DFT results

rev-vdW-DF2 predicts that the reaction N2H4* → 2 NH2* on Mo(110) precovered with 1.1 PhMe per nm² (1.75 nm² cell) (remark: not checked against measurements) has an energy change of the surface reaction, each species adsorbed on its own of -2.69 eV. RPBE//rev-vdW-DF2 gives the reaction NH3* + O* → NH2* + OH* on Al/Cu-terminated θ-CuAl2(101) (remark: the surface itself rearranges) an activation barrier with respect to the separately adsorbed reactants of 0.76 eV. r²SCAN predicts that interstitial Cu near the interface of amorphous Al2O3 on amorphous InGaZn4O7 (1.8 Å into the amorphous Al2O3 from interface 1, bonded to 4 O at charge +3, bonded to 4 O at charge +1) (remark: one site in one model; one charge is only metastable; the glass itself may hold the carrier; not converged with the cell's size; the same calculation in HSE06 missed its lab check) has a thermodynamic transition level ε(+3/+2) relative to the valence band maximum of amorphous InGaZn4O7 of -0.20 eV. r²SCAN gives Mg on Hf's site in HfO2 [Pca21] (net spin 1 μB at charge +1 and 0 μB at charge 0, in a metastable form at charge 0) (remark: the same atoms are lower as another defect; such values missed their lab check) an energy of the effective phonon mode at charge +1, 1D configuration coordinate for the +1/0 transition of 28 meV, a Franck–Condon shift dFC in charge state 0, from the geometry of charge state +1 of 1.18 eV, a Huang–Rhys factor in charge state 0, starting from the geometry of charge state +1 of 28, an energy of the effective phonon mode at charge 0, 1D configuration coordinate for the +1/0 transition of 37 meV and a spectral width of the emission at T = 0 K (e⁻ capture, initial q = +1) of 0.57 eV. ωB97M-V//r2SCAN+rVV10 gives the ligand transfer F* + SiI4 → I* + SiFI3, which hands I to a top Li atom (originally bonded to 5 F) on (100) surface of LiF (1.18 nm² cell) (remark: not checked against measurements; the product has a lower form) a ΔE_rxn (separated reactants → separated products) of 1.11 eV and an energy to desorb the gaseous product of 0.88 eV. PBE0-D3(BJ)/SMD//B3LYP-D4 with 12 explicit outer waters predicts that the aqueous equilibrium [V(H2O)6]³⁺ + H3SiO4⁻ ⇌ [V(H3SiO4)(H2O)5]²⁺ + H2O (ligand, in any protonation state: silicate) (remark: the same calculation in ωB97M-V/SMD missed its lab check; the method's mean absolute error on like measurements is 3.3 log units) has a log10 of the stability constant at 25 °C of 5.9. r2SCAN+rVV10 predicts that layered hexagonal AlN alloyed with In and La (4.17% and 4.17% of the cation sublattice, respectively), flat layers imposed (stress-free, one quasi-random Al44In2La2N48 cell) has an average Bader charge of Al of 2.52 e, an average Bader charge of In of 1.64 e, an average Bader charge of La of 1.77 e and an average Bader charge of N of -2.45 e. rev-vdW-DF2//r2SCAN+rVV10 gives the reaction O(surface) + 2 HF(g) → 2 F(surface) + H2O(g) on SiO2(0001) α-quartz surface bearing 9.7 F atoms per square nanometre, after each of 2.1 O atoms per square nanometre was swapped for 2 F atoms (1.44 nm² cell) (remark: not checked against measurements) a cumulative average reaction energy up to this coverage, starting from zero of -0.69 eV and a mean energy change of the reaction on going from 1.4 nm⁻² to this coverage of -0.73 eV. rev-vdW-DF2 predicts that BH3 adsorbed on Ru(0001) with an O precoverage of 11.8 nm⁻² (1.02 nm² cell) has a net Bader charge of the adsorbate of -0.09 e, an adsorbate-induced work function change of -0.19 eV and an ω_max of the adsorbate (harmonic) of 2536 cm⁻¹. TASK predicts that near-interface H interstitial in Si4O5N2/Si(001) (1.3 Å into the Si from interface 1, bonded to 1 N at charge +1, bonded to 1 Si at charge -1) (remark: one site in one model; a metastable level in HSE06; its rebonding leaves an atom further out short of a bond; the same calculation in HSE06 missed its lab check) has an E(0/-1) − EV, with EV of Si of 0.29 eV. HSE gives Be replacing Ba (Be_Ba) in rhombohedral BaTiO3 (remark: the carriers may be the host's own; a charge may not be stable) a highest stable charge state of 2 e. r2SCAN on HSE06 geometries gives Ti on Ge's site in α-quartz GeO2 [P3121] (charge +1, spin 1/2, about C1 symmetry, nucleus: O with 1 Ge at 1.76 Å and 1 Ti at 1.76 Å, 2.88 Å from the atom with the most spin) (remark: a lower, rearranged state exists) a ¹⁷O quadrupole coupling constant of -4.42 MHz and a Voronoi spin population of the atom of 0.044 electrons. HSE predicts that W on Ga's site in Ga7AlAs8 [F-43m] (an ordered alloy, on the 4a site with 4 As neighbours at a mean 2.46 Å) (remark: spin-orbit coupling matters here, and is left out; less sure for a partly filled d or f shell; a charge may not be stable) has a (0/1-) CTL above the VBM of 1.43 eV and a (0/1-) CTL below the CBM of 0.05 eV. HSE06 ΔSCF gives an Al atom (bonded to 5 O at 1.76 to 2.04 Å; 2.2 Å from the defect's centre; 2.5 Å into the amorphous Al2O3 from the interface) at an O vacancy (charge +2; 1.9 Å into the amorphous Al2O3 from the interface) in a stack of amorphous Al2O3 on amorphous InGa3Zn2O8 (remark: atoms' shifts narrowly missed their lab check; one small model of the interface; the frozen core made Al's shifts 12% off in test molecules) an Al 2p core-level shift relative to the same atom in the defect-free structure of 1.25 eV. HSE predicts that Mo replacing Si (Mo_Si) in 3C-SiC [F-43m, No. 216] (3C polytype, charge 0, spin 1, about Td symmetry, nucleus: Si with 4 C at 1.87 to 1.89 Å, 3.12 Å from the atom with the most spin, mean of 12 alike) (remark: the isotropic part lacks core polarization) has an isotropic hyperfine interaction with the ²⁹Si nucleus of -24.1 MHz and an A_dip(²⁹Si) (A∥ = A_iso + 2A_dip) of -1.45 MHz. r2SCAN-D4//ωB97X-D3(BJ) predicts that the gas-phase dissociative ionization e⁻ + YCl3(PMe3) → YCl2(PMe3)⁺ + Cl + 2 e⁻ (remark: not checked against measurements) has a reaction threshold energy from thermochemistry at 0 K of 10.93 eV. r2SCAN ΔSCF predicts that an O atom (of a hydroxyl; neighbours Ga at 1.90 Å (which has 4 O), Zn at 2.11 Å (5 O), Zn at 2.14 Å (5 O); H at 1.000 Å; 1.0 Å from the defect) at interstitial H (charge +1; as a hydroxyl; nearest metals Ga at 2.3 Å, Zn at 2.4 Å, Ga at 2.5 Å, Ga at 2.5 Å and Zn at 2.6 Å) in a-GaZnO (Ga:Zn = 2:1) (remark: a learned potential made the glass; without the cell's charged background, about 0.2 eV higher per unit of positive charge) has an EB(O 1s) − ⟨EB(O 1s, defect-free film)⟩ of 0.72 eV. RPBE gives the Ru(0001)/OsAl(110) junction between hcp Ru and CsCl-type OsAl (listed from the bottom up, matched at 10:5 surface cells, strained by up to 2.4%, close-packed rows parallel) (remark: the same calculation in r2SCAN missed its lab check; an idealized interface) a W_adh, OsAl on Ru of 4.16 J m⁻². HSE06+D3(BJ)//r2SCAN+rVV10 predicts that a 4-atom Zn cluster on Si(100)-(2×1):H with one H on each dimer atom (lowest form found, unreacted with the surface) (remark: the same calculation in r2SCAN+rVV10 missed its lab check) has an energy per atom to break the cluster up completely into isolated adatoms on the surface of 0.02 eV, an Eb/n relative to isolated gas-phase atoms (positive = bound) of 0.46 eV and an energy required to break up into separate 2- and 2-atom clusters on the surface of 0.21 eV. r2SCAN+rVV10 predicts that HBr adsorbed on hydroxylated MgO(111), with 13.1 bridging OH per nm² (coverage 1.09 per nm², intact) (remark: at best metastable, as a reacted form is lower in r2SCAN+rVV10) has a shortest O-H···Br hydrogen bond length, from surface H to acceptor Br of 2.71 Å and a maximum change in Br–H bond length upon adsorption of 0.005 Å. HSE06 on r2SCAN geometries predicts that an In atom (bonded to 5 O and 1 H; to 5 O without the defect; 2.11 Å from the defect) at an O vacancy holding two H (charge 0; as two H on metals; the missing O was bonded to 3 In and 1 Ga; nearest metals Ga at 1.9 Å, In at 2.3 Å, In at 2.4 Å, In at 2.8 Å and Zn at 3.3 Å) in amorphous InGaZnO4 of low density (5.53 g/cm³) (remark: such values missed their lab check, which had only other elements; a learned potential made the glass; includes a lasting rearrangement of the glass) has a ¹¹⁵In quadrupolar coupling constant C_Q of 286 MHz. r2SCAN-D4//ωB97X-D3(BJ) gives the gas-phase ligand exchange MoH2(EtCp)2 + SiH2Cl2 → MoH(EtCp)2Cl + SiH3Cl (remark: not checked against measurements) an enthalpy of reaction at 298 K of 28.2 kJ/mol. r²SCAN gives C-doped m-ZrO2 (P21/c), 1.56% of anion sites substituted, with 1.56% compensating O vacancies (stress-free, Zr32CO62 cell) (remark: not checked against measurements) an E − E_Pca2_1 of -60.0 meV per formula unit. HISS predicts that interstitial oxygen near the interfaces of SiO2 with the two polar faces of Al0.25Ga0.75N (5.1 Å into the Al0.25Ga0.75N from interface 2, the N face, (000-1), of Al0.25Ga0.75N against SiO2, bonded to 2 Al + 2 Ga at charge +2, bonded to 3 Al at charge -2, Fermi level at the VBM of Al0.25Ga0.75N, against O2 molecules) (remark: one site in one model; not checked against measurements) has a ΔHf (q = 0) of 0.73 eV and a ΔHf (q = -1) of 4.33 eV.